Formula  Symmetry  Functional  Remark  Total magnetic moment per atom [μ_B/atom]
Hg$_{2}$CsF$_{6}$  P4/mmm  r2SCAN  -  0.00
NiCuBr$_{3}$Cl  Pc  r2SCAN+U+rVV10  -  0.00
SiHBr$_{3}$·H$_{2}$O  P1  r2SCAN+D4  -  0.00
Cs2LaNpO6  Fm-3m  r2SCAN  -  0.00
Pb2MgBr2F4  P4mm  r2SCAN+rVV10  -  0.00
P$_{2}$H$_{6}$SSe  P1  r2SCAN+D4  -  0.00
FeMn$_{2}$NaO$_{6}$  Pmmn  r2SCAN  -  0.00
TiOF (titanium(III) oxyfluoride)  Pmn2$_{1}$  r2SCAN  -  0.33
Tl2CdGeTe4  I-42m  r2SCAN  -  0.00
Al$_{3}$ScO$_{6}$  R3  HSE06  -  0.00
SnCo$_{2}$S$_{4}$  I$\bar{4}$2m  r2SCAN  -  0.00
Co$_{3}$Se$_{2}$S  Pmmn  r2SCAN  the magnetic order is undecided  0.41
IrNiTi$_{2}$  Fm$\bar{3}$m  r2SCAN  -  0.00
Sr2RhH5  I4mm  PBE  -  0.00
ReLaCaO$_{6}$  Aea2  r2SCAN  -  0.00
LuCsSI$_{2}$  Pnma  PBE  -  0.00